DFT results

When KAu3Tl2As2 in R-3m is calculated with r2SCAN+rVV10, the shear modulus G is 6.2 GPa and the Young's modulus of elasticity is 17.5 GPa.
When NiCu6Zn in P4/mmm is calculated with r2SCAN meta-GGA, the shear modulus G is 62 GPa and the Young's modulus of elasticity is 165 GPa.
We ran r2SCAN meta-GGA on BaMgGe in P4/nmm and found that its shear modulus G is 24.8 GPa and its Young's modulus of elasticity is 60 GPa.
When CsCl-type CsI is calculated with r2SCAN+rVV10, the shear modulus G is 9.1 GPa and the Young's modulus of elasticity is 22.7 GPa. In experiments on it, the shear modulus is 7.2 GPa and the Young's modulus is 18 GPa (cubic, 293 K, polycrystal average from single-crystal data).
When HoWC2 in Pnma is calculated with GGA-PBE, the shear modulus G is 119.6 GPa and the Young's modulus of elasticity is 302 GPa.
We ran r2SCAN+rVV10 on RbLiS in P4/nmm and found that its shear modulus G is 17 GPa and its Young's modulus of elasticity is 43 GPa.
When Ag3Tl3P2 in R-3m is calculated with r2SCAN+rVV10, the shear modulus G is 8.9 GPa and the Young's modulus of elasticity is 25 GPa.
We ran r2SCAN meta-GGA on ScNbO4 in C2/m and found that its shear modulus G is 54 GPa and its Young's modulus of elasticity is 147 GPa.
When Eu2AgAlSn2 in P3m1 is calculated with r2SCAN+rVV10, the shear modulus G is 35 GPa and the Young's modulus of elasticity is 86 GPa.
When AuCu3-type YSn3 in Pm-3m is calculated with r2SCAN meta-GGA, the shear modulus G is 14.2 GPa and the Young's modulus of elasticity is 40 GPa.
We ran GGA-PBE on NaB2F7 in P21 and found that its shear modulus G is 4.4 GPa and its Young's modulus of elasticity is 11 GPa.
When VSiC2 in R-3m is calculated with r2SCAN meta-GGA, the shear modulus G is 212 GPa and the Young's modulus of elasticity is 506 GPa.
When HfNiIr2 in P4/mmm is calculated with r2SCAN meta-GGA, the shear modulus G is 139 GPa and the Young's modulus of elasticity is 354 GPa.
When Lu2RhAu3In2 in P-4m2 is calculated with r2SCAN meta-GGA, the shear modulus G is 25 GPa and the Young's modulus of elasticity is 69 GPa.
When CaMg2 in P6/mmm (no spin) is calculated with GGA-PBE, the shear modulus G is 15 GPa and the Young's modulus of elasticity is 38 GPa. Experiment gives CaMg2 (P63/mmc) a shear modulus of 21.3 GPa (Voigt average from measured stiffnesses).
When Zr6FeTe2 in P-62m is calculated with r2SCAN meta-GGA, the shear modulus G is 60 GPa and the Young's modulus of elasticity is 154 GPa.
We ran r2SCAN meta-GGA on ScZr3 in P6_3/mmc and found that its shear modulus G is 46 GPa and its Young's modulus of elasticity is 117 GPa.
We ran r2SCAN meta-GGA on Ti3W2C5 in R-3m (no spin) and found that its shear modulus G is 227 GPa and its Young's modulus of elasticity is 551 GPa.
We ran r2SCAN+rVV10 on TiAsSe in Immm and found that its shear modulus G is 76 GPa and its Young's modulus of elasticity is 185 GPa.
When ScF3 in Fd-3m is calculated with r2SCAN meta-GGA, the shear modulus G is 32 GPa and the Young's modulus of elasticity is 79 GPa.
When Ni5Be3 in P4/mmm is calculated with r2SCAN meta-GGA, the shear modulus G is 87 GPa and the Young's modulus of elasticity is 229 GPa.
When MoCr2C2N in R-3m is calculated with GGA-PBE, the shear modulus G is 228 GPa and the Young's modulus of elasticity is 558 GPa.
We ran r2SCAN+rVV10 on BaMgSi in Pnma and found that its shear modulus G is 25 GPa and its Young's modulus of elasticity is 61 GPa.
When SrRh6As4 in P-6m2 is calculated with GGA-PBE, the shear modulus G is 61 GPa and the Young's modulus of elasticity is 163 GPa.